Calculated properties

| Crystal | Symmetry | Case | Method | Remark | Result |
|---|---|---|---|---|---|
| monoclinic LaMnF5 | C2/c | - | r2SCAN | not the ground state | maximum spin magnetic moment on a single atom 4.381 μB |
| TiMoMn4 | F-43m | Cd substituting for Mn, 1 in 16 | optB86b-vdW | - | electronic density of states near the Fermi level (within about 0.4 eV) 1.385 states/eV per atom |
| tetragonal Ta8Ag | I4/mmm | Li_Ag defect, 1 in 5 | PBEsol | - | electronic density of states near the Fermi level (within about 0.4 eV) 0.914 states/eV per atom |
| tetragonal ordered Mg0.2Zn0.8Zr (101) surface | P4/mmm | 13.0 Å film | BEEF-vdW | - | work function φ 4.01 eV |
| monoclinic V2Sn2S5Se3 | Pm | Pb_Sn defect (next to 3 S and 3 Se), 1 in 4 | HSE06+D3(BJ) | doubtful: the cells may differ in a second way, such as a distortion that only some of them made, so their differences needn't come from the stated change | M_tot per cell 3.841 μB; maximum spin magnetic moment on a single atom 1.469 μB |
| L10 CoPt | P4/mmm | Y substituting for Pt, 1 in 16 | PBEsol | - | electronic density of states near the Fermi level (within about 0.4 eV) 1.181 states/eV per atom; spin polarization P close to the Fermi level -57.58 %; M_tot per cell 33.76 μB; maximum spin magnetic moment on a single atom 1.849 μB |
| In2S3 | - | Br_S defect (site 3 of 3) in a sheet, 1 in 12 | r2SCAN | - | cell parameter a 3.989 Å; unit-cell edge length b 6.479 Å; separation of the outermost nuclei along the surface normal 7.535 Å; ⟨d⟩ from the doped site to its 3 NNs 2.908 Å; areal strain based on area per atom 2.123 % |
| monoclinic LuVO4 | C2/c | Au_Lu defect, 1 in 4 | HSE06 | - | substitutional energy 12.15 eV |